C on O's site next to Hf on Zr's site in monoclinic ZrO2 in P21/c (charge +3, spin 1/2, on the O site with 3 Zr at a mean 2.09 Å, about C1 symmetry, nucleus: O with 1 C at 1.39 Å and 3 Zr at 2.21 to 2.63 Å, 1.39 Å from the atom with the most spin) was studied in HSE06, where its p-orbital spin population in the atom's PAW sphere equals 0.057 electrons.
Within HSE06, F on the O site complexed with Sr on the Hf site (FO–SrHf) in monoclinic HfO<sub>2</sub> in P2<sub>1</sub>/c, monoclinic (charge 0, spin 1/2, on the O site with 3 Hf at a mean 2.08 Å, about C1 symmetry, nucleus: O with 2 Hf at 2.03 to 2.10 Å, 1 O at 2.09 Å and 1 Sr at 2.37 Å, with the most spin) (remark: this charge is never the stable one) is found to have a p-orbital spin population in the atom's PAW sphere of 0.481 electrons.